{"formula": "reaction Al(C2H5)2(Cp)* → Al(C2H5)2* + (Cp)* on Al/Co-terminated CoAl(110)", "xc": "rev-vdW-DF2", "remark": "this method missed its lab check; an adsorbate's ring lies on the surface, and has nearly left its metal; the program warned about an electronic state; no saddle was found on the path", "energy of the highest point on the proposed path relative to the adsorbed reactant [eV]": 0.53}
{"formula": "a-InGaZnO4 (6.9 OH/nm²)", "case": "Zr atom (in C7H11NZr; bonded to N and 5 C, and to 3 O of the surface) of the adsorbed product of the step O-H* + O-Zr(C5H5)(NMe2)2* → (O)2Zr(C5H5)(NMe2)* + HNMe2 (earlier: ZrCp(NMe2)3 binds at O-H and loses NMe2 as HNMe2), coverage 0.86 per nm²", "xc": "HSE06 ΔSCF on r2SCAN+rVV10 geometries", "remark": "its lab check passed, but had no case like this; one small patch, and a learned potential made the glass; the surface is metastable, as it has a lower form; its calibration, in a metal, may not carry over; the product may have lower forms; less sure for a transition metal in a compound", "BE(Zr 3d5/2) relative to E_vac of the surface prior to adsorption (single-line experimental calibration) [eV]": 186.27}
{"formula": "reaction NiI* → Ni* + I* on Ni/Si-terminated NiSi(010) (axes b < a < c)", "xc": "r2SCAN+rVV10//rev-vdW-DF2", "remark": "the same calculation in rev-vdW-DF2 missed its lab check", "transition-state energy relative to the adsorbed reactant [eV]": 0.27}
{"formula": "M-phase (P21/c) ZrO2 (-111) film with 6 layers of metal ions and vacuum on both sides", "case": "with 2 H2O taken up on each face, doped with 1 Ge for Zr per 44 Å² cell, dopants in the second cation layer", "xc": "r2SCAN+rVV10", "remark": "not checked against measurements; sensitive to the arrangement of H; the k-mesh can miss a band edge", "ionisation energy I for the face near the dopant sites [eV]": 6.53, "VBM depth below the far-side vacuum level [eV]": 6.52, "electron affinity χ on the dopant side [eV]": 2.55, "electron affinity of the far surface [eV]": 2.54, "calculated bandgap (counting any surface states) [eV]": 3.98}